Computed values

## Au1 Bi2 Y1(101) surface [P4/nmm], 8.3-Å-thick slab
HSEsol results
calculated energy gap: 0.0 eV

## Co6 Fe1 Ni2, (001) film, thickness t ≈ 10 Å (ordered-cell indices), Pd substitution at the outermost Co sites
PBEsol results
electronic density of states near the Fermi level (within about 0.2 eV): 1.196 states/eV per atom
spin polarisation of the electronic states near the Fermi level: -68.31 %
largest local spin magnetic moment μ_spin: 2.745 μ_B

## hcp Ni(10-11) surface, 5.6-Å-thick slab
PBEsol results
electron work function: 5.1 eV
lab value: Ni (Fm-3m): work function 5.04 eV

## C1 Sc2 [P-3m1], lanthanum atom occupying a scandium lattice site, 1-in-18 replacement
PBEsol results
substitution energy: 0.9 eV

## Pt10GeSi4 [C2/m], Cu substituting for Pt (next to 1 Ge, 6 Pt and 3 Si), 5% Cu
r2SCAN+SOC results
electronic density of states near the Fermi level (within about 0.4 eV): 0.257 states/eV per atom

## FrCuO2 [Cmcm], (100) surface, 11.0 Å film
r2SCAN results
CBM depth below vacuum: 2.5 eV

## HfZn3Al3 [R-3m]
HSEsol results
mean atomic volume: 18 Å^3/atom

## ordered In0.6Ga0.4As0.2Sb0.8(010) surface [Cm], 4.4-Å-thick slab
r2SCAN results
calculated energy gap: 1.4 eV

## K2VCl3F [Immm]
PBEsol results
remark: not the ground state
mean atomic volume: 23 Å^3/atom

## NiCu7 [P2/m], neutral Cu vacancy (site 4 of 5), 32-atom cell
LDA (VWN) results
electronic density of states near the Fermi level (within about 0.4 eV): 0.466 states/eV per atom

## wolframite-type GaNbO4(001) surface, 7.4-Å-thick slab
r2SCAN+D3(BJ)-ATM results
ionization potential (IP): 7.0 eV

## Al2 In1 Y5 [Fmmm], neutral yttrium-site vacancy (9-fold site), 32 atoms per supercell, pure elements as reference
PBEsol results
defect formation energy: 2.5 eV

## Cu1 Hg2 In1 Se4 [Cm]
r2SCAN results
mean atomic volume: 27 Å^3/atom

## Au3 Bi1 Sr4 [I4/mmm]
vdW-DF3-opt2 results
electronic density of states near the Fermi level (within about 0.4 eV): 0.494 states/eV per atom

## Bi1 Mg2 O6 P1 [Cmcm], germanium atom occupying a bismuth lattice site, 1-in-4 replacement
r2SCAN results
M_tot per cell: 1 μ_B
largest local spin magnetic moment μ_spin: 0.196 μ_B

## Cd1 Cl2 [R-3m], sheet, layer count 1
rev-vdW-DF2 results
cleaving energy: 0.2 J/m2

## Al2 Ga1 P3(110) surface [C222_1], 5.2-Å-thick slab
HSE06 results
calculated direct band gap: 2.535 eV

## Ag1 Cr1 F1 O3 [C2/m], nitrogen atom occupying an oxygen lattice site (1-fold site), 16.7% N substitution
r2SCAN results
M_tot per cell: 1 μ_B
largest local spin magnetic moment μ_spin: 0.353 μ_B

## Cl3 Pu1, tellurium atom occupying a chlorine lattice site (2-fold site) in a sheet, 1-in-24 replacement
PBEsol results
remark: doubtful
M_tot per cell: 39 μ_B

## cubic Mg2Si
PBEsol results
median energy of optical excitations: 2.722 eV

## Ga1 Mg8(001) surface [I4/mmm], 8.8-Å-thick slab
WC results
remark: doubtful
electronic density of states near the Fermi level (within about 0.2 eV): 0.473 states/eV per atom

## As3 Bi1 Pd4(010) surface [Imm2], 12.0-Å-thick slab
r2SCAN results
calculated energy gap: 0.0 eV

## ordered W0.8Mo0.2S1.2Te0.8 [Cm], sheet, layer count 1
HSE06+D3(BJ) results
electron band mass: 0.60 m₀

## Cu2 La1 P2(100) surface [I4/mmm], 11.6-Å-thick slab
HSE06 results
calculated energy gap: 0.0 eV